Q: What does DFT-PBEsol give for ordered Mg0.25Cd0.5Hg0.25Te in Pm, #6 (external pressure of 6 GPa)?
A: The calculated band gap is 0.79 eV.

Task: estimate the DFT (r2SCAN) result for GaAlNP in R3m, #160.
Answer: unit-cell parameter a 3.490 Å, c lattice constant 34.85 Å, mass per unit volume 3.840 g/cm3 and average nearest-neighbour interatomic distance 2.048 Å